- C2H4 on an otherwise clean Ni(111) surface, intact molecule, surface coverage 1.20 nm^-2: vdW-DF2 shortest C-Ni bond length between adsorbate and surface 2.19 Å
- MgZnO2 (Pmc21), S on O's site, an ordered alloy, on the 2a site with 2 Mg + 2 Zn neighbours at a mean 1.98 Å: DFT-r2SCAN (remark: this charge state isn't settled) net atomic charge of S from Bader analysis, defect charge state +3 0.14 e
- AlSb (F-43m) with C on 6.25% of the Al sites (1.1×10²¹ cm⁻³), periodic array of neutral dopants, at the undoped r2SCAN+rVV10 lattice, no spin-orbit coupling: HSE06 on r²SCAN geometries (remark: not checked against measurements) energy of the L valley above the CBM (undoped) 0.191 eV, energy of the Γ valley above the CBM (undoped) 0.524 eV
- α-cristobalite SiO2(101) with 4.9 single silanols per nm², reaction B-O-H* + ZnEt2 → B-O-ZnEt* + C2H6 (next cycle's ligand exchange; following O-H* + BCl3 → O-BCl2* + HCl and then O-BCl2* + H2O → O-BCl(OH)* + HCl and then O-BCl(OH)* + H2O → O-B(OH)2* + HCl; the grafted B is bonded to one O of the surface), 1.63 nm² cell: transition-state theory on RPBE//r²SCAN+rVV10 (remark: r2SCAN+rVV10 missed its lab check on barriers) log10 of the number of barrier crossings per second per free site from the gas at 1 Torr and 100 °C -14.4, log10 of the number of barrier crossings per second per free site from the gas at 1 Torr and 200 °C -11.4, log10 of the number of barrier crossings per second per free site from the gas at 1 Torr and 300 °C -9.4, log10 of the number of barrier crossings per second per free site from the gas at 1 Torr and 400 °C -7.9
- amorphous indium gallium zinc oxide with an atomic ratio of In:Ga:Zn = 1:3:6, Zn atom (bonded to 5 O; to 4 O without the defect; 3.74 Å from the defect) at an O vacancy holding one H (charge +1; as H on metal; the missing O was bonded to 1 Ga and 3 Zn; nearest metals Ga at 1.7 Å, Zn at 2.0 Å, Zn at 2.1 Å, Zn at 2.6 Å and Zn at 3.4 Å): DFT-r2SCAN (remark: such values missed their lab check; a learned potential made the glass) C_Q(⁶⁷Zn) 14.0 MHz, quadrupolar asymmetry parameter ηQ 0.76
- baddeleyite (zirconium(IV) oxide), complex of an aluminum dopant on a zirconium site and a chlorine dopant on an oxygen site (Al_{Zr}–Cl_{O}), charge +1, spin 1/2, on the O site with 3 Zr at a mean 2.09 Å, about C1 symmetry, nucleus: Cl with 1 Al at 2.31 Å, 2 Zr at 2.52 to 2.55 Å and 1 O at 2.63 Å, part of the defect, 2.63 Å from the atom with the most spin: DD-PBE0 on HSE06 geometries (remark: this charge is never the stable one) ³⁵Cl quadrupole coupling constant 18.6 MHz, integrated spin magnetization in the atom's Voronoi volume 0.055 electrons
- amorphous In-Ga-Zn oxide (In:Ga:Zn = 2:1:3), O atom (bonded to 2 In and 1 Zn; 2.95 Å from the defect) at interstitial H (charge -1; as H on metal; nearest metals Zn at 1.7 Å, In at 1.8 Å, Zn at 2.7 Å, Zn at 2.8 Å and Zn at 3.0 Å): DFT-r2SCAN (remark: not checked against measurements; a learned potential made the glass; usually not the lowest form at this charge; includes a lasting rearrangement of the glass; without the cell's charged background, about 0.2 eV higher per unit of positive charge; with the core hole its sign may differ) initial-state oxygen 1s core-electron binding energy minus its mean value in the film without defects -0.63 eV, initial-state chemical shift of the O 1s XPS binding energy from the same atom's defect-free value -0.10 eV
- HfZrO4 (Pc), Al on Hf's site next to Si on Hf's site, polar orthorhombic phase, Hf and Zr in alternate (001) planes, charge 0, spin 1/2, about C1 symmetry, nucleus: O with 2 Hf at 2.04 to 2.13 Å and 1 Zr at 2.15 Å, 4.85 Å from the atom with the most spin: PBEsol on HSE06 geometries (remark: a lower, rearranged state exists) ¹⁷O hyperfine coupling (Axx + Ayy + Azz)/3 -3.50 MHz, A_dip(¹⁷O) (A∥ = A_iso + 2A_dip) -5.38 MHz, ¹⁷O nuclear quadrupole coupling e²Qq/h 0.89 MHz, integrated spin magnetization in the atom's Voronoi volume 0.034 electrons
- NiGe (Pnma), MnP-type structure, axes b < a < c, in tension along [010], other stresses relaxed: DFT-r2SCAN lateral strain in the [100] direction at 11.2% elongation -4.5 %, lateral strain in the [100] direction at 11.9% elongation -4.7 %, lateral strain in the [100] direction at 12.2% elongation -5.4 %, lateral strain in the [100] direction at 12.5% elongation -9.2 %
- amorphous In-Zn oxide (In:Zn = 5:1), O atom (of a hydroxyl; neighbours Zn at 2.04 Å (which has 4 O), In at 2.20 Å (6 O), Zn at 2.25 Å (4 O); H at 0.965 Å; 0.97 Å from the defect) at interstitial H (charge +1; as a hydroxyl; nearest metals Zn at 2.6 Å, In at 2.7 Å, Zn at 2.8 Å, In at 2.9 Å and In at 3.2 Å): r²SCAN with half a core hole (remark: such values missed their lab check; a learned potential made the glass) ΔE_onset (O K-edge XAS, relative to the same atom without the defect) 2.67 eV, defect-induced shift of the same atom's O K-edge absorption centroid 1.35 eV
- intermetallic Ni2Al3 (P-3m1, no. 164), manganese diffusion via vacancies, substitutional on the Ni site, paired with a Ni vacancy, chemical potentials limited by the elemental phases or spontaneous vacancy formation, competing compounds neglected: RPBE on r²SCAN geometries (remark: the same calculation in r2SCAN missed its lab check; the whole cell distorts, so it may depend on the cell's size; diffusion in real samples may be far faster) activation energy for diffusion including vacancy formation in the nickel-rich limit 4.07 eV, activation energy for diffusion including vacancy formation in the aluminum-rich limit 2.58 eV
- Si–Br bond cleavage by F⁻ in Si(SiH3)3–Br (a cluster model of halogen-etched silicon) in aqueous solution, no additional explicit waters, 1 M etchant, direct pathway without adduct formation: ωB97M-V/C-PCM//B3LYP-D4 (remark: this method missed its lab check; no saddle was found, so a constrained structure stands in for it; with so few waters the separated reactants lie too high, so the etchant seems too reactive) Gibbs energy of activation Δ‡G at 25 °C referenced to the separated reactants (Si–F bond making, Si–Br bond breaking) 20.0 kJ mol⁻¹
- N on O's site with added H near the interface of amorphous Al2O3 on β-Ga2O3(-201), interface 1, 3.3 Å deep in β-Ga2O3: DFT-HSE06 (remark: one site in one model; the passivant doesn't stay bonded at the defect; its depth differs with its charge) net spin magnetic moment in charge state +4 2 μB, max. Hirshfeld spin per atom (N, q = +4) 1.18 μB
- AlN(0001), with three F for every four top Al atoms, surface F atom (bonded to 2 Al; 0.5 Å below the adsorbate-free surface's top heavy atom) beside reacted CF2 (split into C (on Al and N) and 2 × F (on Al)), coverage 1.00 per nm²: HSE06 ΔSCF on r²SCAN+rVV10 geometries (remark: its lab check passed, but had no case like this; the slab has an unscreened polarization field; the slab's own field lowers the top's lines by roughly 0.55 eV against the substrate's; other products may be lower) F 1s BE (vs. E_vac of the adsorbate-free surface, one-point calibration to experiment) 692.14 eV
- hydroxylated (001) face of anatase-phase TiO2 bearing 4.7 terminal OH groups per square nanometer, O atom (in CH3O3S; bonded to S; accepting an H bond from O) of reacted MeSO3H (split into CH3O3S (on Ti) and H (on O)), adsorbed at an areal density of 0.78/nm²: r²SCAN ΔSCF on r²SCAN+rVV10 geometries (remark: its lab check passed, but had no case like this; the real surface's full reconstruction is left out; other products may be lower) O 1s BE (vs. E_vac of the adsorbate-free surface, one-point calibration to experiment) 537.74 eV, O 1s core-level shift with respect to the substrate line 2.09 eV, initial-state term of ΔEB(O 1s) relative to the substrate line 0.24 eV, O 1s final-state shift vs. the substrate line 1.85 eV
- clean Ru(0001) surface, band of the symmetric Ru-O stretch of O bonded to C and two Ru (mixed with the skeletal bend at Ru bonded to O and 9 Ru; one mode per cell) at the reacting site after the step OMe* → H2C=O* + H* (earlier: OMe is adsorbed alone), cell area 1.0 nm²: r²SCAN+rVV10 (remark: such values missed their lab check in r2SCAN+rVV10; the product may have lower forms) harmonic vibrational wavenumber ν̃ 426 cm^-1, harmonic frequency with H replaced by D 423 cm^-1
- gas-phase dissociative ionization e⁻ + NbHEt4 → NbEt4⁺ (rearranged) + H + 2 e⁻: ωB97M-V//ωB97X-D3(BJ) (remark: not checked against measurements) Eth (thermochemical, 0 K) 8.08 eV
- monoclinic hafnium(IV) oxide (P2_1/c, no. 14), complex of a tungsten dopant on a hafnium site and an yttrium dopant on a hafnium site (W_{Hf}–Y_{Hf}), charge -1, spin 1, about C1 symmetry, nucleus: Hf with 7 O at 2.00 to 2.29 Å, 3.4 Å from the atom with the most spin: r²SCAN on HSE06 geometries integrated spin magnetization in the atom's Voronoi volume 0.014 electrons
- amorphous In2O3, 10 non-hydroxyl O atoms (those within 4 Å of the defect) at interstitial H (charge -1; as a hydroxyl; nearest metals In at 2.5 Å, In at 2.6 Å, In at 2.7 Å, In at 2.9 Å and In at 3.0 Å): DFT-r2SCAN (remark: not checked against measurements; a learned potential made the glass; it may ionize in a larger cell; metals trap two of the electrons, and in HSE06 such forms are almost never as stable as charge +1; without the cell's charged background, about 0.2 eV higher per unit of positive charge) average initial-state O 1s core-level binding energy shift relative to the same atoms in the defect-free structure -0.09 eV
- alpha-dibismuth triselenide, interstitial phosphorus atom (P_{i}): r²SCAN+rVV10 with HSE06 band edges (remark: a lower state may be missing; an unsure finite-size correction; this method missed its lab check on levels) ZPL energy for electron capture by the +5 charge state 0.51 eV
- a-In-Ga-O (cation ratio In:Ga = 3:1), O atom (of a hydroxyl; neighbours Ga at 2.04 Å (which has 5 O), In at 2.17 Å (5 O), In at 2.49 Å (5 O); H at 1.002 Å; 1.0 Å from the defect) at an O vacancy holding two H (charge +2; as one H on metal and a hydroxyl; the missing O was bonded to 3 In and 1 Ga; nearest metals Ga at 2.0 Å, In at 2.1 Å, In at 2.2 Å, In at 2.4 Å and In at 3.6 Å): LAK ΔSCF on r²SCAN geometries (remark: a learned potential made the glass; without the cell's charged background, about 0.2 eV higher per unit of positive charge) O 1s binding energy relative to the average for oxygen in the defect-free film 1.43 eV
- gaseous GeMe2I2, name: diiododimethylgermane: binary-encounter-Bethe (BEB) theory on G0W0 levels//ωB97X-D3(BJ) (remark: not checked against measurements) rate coefficient for ionization by electron impact (Maxwell–Boltzmann distribution, k_BT_e = 2 eV) 1e-15 m³/s, rate coefficient for ionization by electron impact (Maxwell–Boltzmann distribution, k_BT_e = 3 eV) 7.2e-15 m³/s, rate coefficient for ionization by electron impact (Maxwell–Boltzmann distribution, k_BT_e = 5 eV) 4.1e-14 m³/s, rate coefficient for ionization by electron impact (Maxwell–Boltzmann distribution, k_BT_e = 10 eV) 1.8e-13 m³/s
- zinc-blende gallium monophosphide, complex of an oxygen dopant on a phosphorus site and a gallium vacancy defect (O_{P}–Vac_{Ga}), 0 charge state, spin-1, near-C_3v symmetry: r²SCAN on HSE06 geometries integrated spin density summed over all Ga sites 0.16 electrons, integrated spin density summed over all O sites 0.00 electrons, integrated spin density summed over all P sites 1.84 electrons
- zirconium disilicide (Cmcm, no. 63), C_{i} migration, transport along [010], the axis of lowest mobility: r²SCAN+rVV10 + harmonic transition-state theory on rescaled r²SCAN geometries and vibrations (remark: not checked against measurements; the barrier within one plane is at rougher settings; the barrier for three-dimensional diffusion is at rougher settings; one hop wasn't confirmed by a DFT saddle, so a barrier may be higher; most of the impurity would be trapped at vacancies, so a measured diffusivity would be lower) log10 of the diffusion coefficient in m²/s at 100 °C -26.9, log10 of the diffusion coefficient in m²/s at 400 °C -17.4, log10 of the diffusion coefficient in m²/s at 800 °C -13.0, activation energy for diffusion from the Arrhenius slope at 400 °C 1.57 eV, log10 of the diffusion pre-exponential factor D0 (m²/s) at 400 °C -5.7
- the gas-phase protolysis Pt(CH3O)Cl(CO)2 + CH3OH → Pt(CH3O)2(CO)2 + HCl: CCSD(T)//ωB97X-D3(BJ) (remark: the same calculation in ωB97M-V missed its lab check on activation energies; a lower saddle may exist; its basis overbinds saddles with such heavy atoms, so the barrier is probably too low) TS enthalpy at 298 K relative to separated reactants (singlet pathway, step 1 of 2) 53.4 kJ mol⁻¹
- GaF3 (01-12) with one GaF3 unit added, ligand transfer F* + HCl → Cl* + HF, which hands Cl to the added Ga atom (originally bonded to 6 F), 2.01 nm² surface cell: RPBE//r²SCAN+rVV10 (remark: r2SCAN+rVV10 missed its lab check on barriers; a barrierless path may exist; a surface atom is also pulled from its site; the product has a lower form; the saddle may be that of another motion) overall energy barrier, desorption included (largest energy rise from any state to any later state) 0.69 eV
- polar orthorhombic Hf0.5Zr0.5O2 (space group Pca2_1) with 3.12% of the cations replaced by Sc and 1.56% of the anions replaced by H, fully relaxed, one Zr16Hf15ScO63H SQS, uniform switching through the tetragonal P4_2/nmc structure: DFT-r2SCAN (remark: the same calculation in r2SCAN+rVV10 missed its lab check; real films switch at far lower fields) Ec,int from the path's maximum slope, forward direction 13.5 MV/cm, homogeneous-switching coercive field from the path's steepest slope, backward 13.0 MV/cm
- HCHO* → CH2* + O*, Rh(111), 2.5 Me-amd nm⁻² precoverage, 1.57 nm² cell, Me-amd: N,N'-dimethylacetamidinate: harmonic transition-state theory on RPBE//rev-vdW-DF2 decadic logarithm of the forward rate coefficient in s⁻¹ at 200 °C 1.0, decadic logarithm of the forward rate coefficient in s⁻¹ at 300 °C 3.2, decadic logarithm of the forward rate coefficient in s⁻¹ at 400 °C 4.7, 300 °C reverse rate constant per site at unit coverages, log10(k/s⁻¹) 1.8
- alpha-aluminum(III) oxide, complex of a carbon dopant on an oxygen site and a zirconium dopant on an aluminum site (C_{O}–Zr_{Al}), charge +1, C1 symmetry, local vibrational mode: the only one: PBEsol at r²SCAN's lattice (remark: its lab check passed, but had no case like this; may lie within the host's longitudinal optical band) ω_harm (80-site cell, 1 k-point) 923 cm^-1
- V_O–H complex near the a-HfO2/a-Al2O3 interface, 0.1 Å deep in a-Al2O3, measured from interface 1: DFT-HSE06 (remark: one site in one model) minimum bond length at the H atom (H–Al bond), charge state 0 1.831 Å, IAO charge on the hydrogen atom (q = 0) -0.25 e, max. Hirshfeld spin per atom (Hf, q = 0) 0.43 μB
- surface reaction Mo(NH2)(PF3)(ads) → Mo(PF3)(ads) + NH2(ads) on Mo/N-terminated β-Mo2N(001): optB88-vdW//rev-vdW-DF2 (remark: this method puts whole depositions too far uphill) reaction energy E_rxn, non-interacting separate adsorbates 0.54 eV
- amorphous indium gallium zinc oxide with an atomic ratio of In:Ga:Zn = 5:1:6, Zn atom (bonded to 4 O at 1.95 to 1.98 Å), melt-quench model no. 6, without defects: LAK on r²SCAN geometries (remark: such values missed their lab check; a learned potential made the glass) C_Q(⁶⁷Zn) 8.2 MHz